Calculations on rhenium in P6_3/mmc (in tension along [10-10], other stresses relaxed) with r²SCAN (remark: in r2SCAN the structure is unstable, or nearly so, even before it's strained) yield a d(Re–Re) (most elongated Re–Re bond, tensile strain ε = 0%) of 2.756 angstrom, a d(Re–Re) (most elongated Re–Re bond, tensile strain ε = 1%) of 2.775 angstrom, a d(Re–Re) (most elongated Re–Re bond, tensile strain ε = 2.5%) of 2.802 angstrom, a d(Re–Re) (most elongated Re–Re bond, tensile strain ε = 5%) of 2.850 angstrom, a d(Re–Re) (most elongated Re–Re bond, tensile strain ε = 7.5%) of 2.899 angstrom and a d(Re–Re) (most elongated Re–Re bond, tensile strain ε = 10%) of 2.949 angstrom.